r²SCAN run on β-beryllia, (110)-plane biaxial strain: +4.5%, cell clamped out of plane (remark: without LO-TO splitting) finished: maximum zone-center phonon frequency (no LO-TO splitting) = 921 1/cm; vs lab value: unstrained BeO (bromellite, P63mc): highest zone-centre phonon 1097 cm⁻¹ (Raman)
r²SCAN run on ordered CdSn₀.₅Ge₀.₅As₂ in I4̄ (remark: without LO-TO splitting) finished: maximum zone-center phonon frequency (no LO-TO splitting) = 252 1/cm
r²SCAN run on Cd₂Si in Fm3̄m (remark: without LO-TO splitting) finished: maximum zone-center phonon frequency (no LO-TO splitting) = 177 1/cm
r²SCAN run on WO₃ (tungsten(VI) oxide) in P2₁/c, shear strain of +1.2% between the [001] and [010] directions (remark: without LO-TO splitting) finished: maximum zone-center phonon frequency (no LO-TO splitting) = 1071 1/cm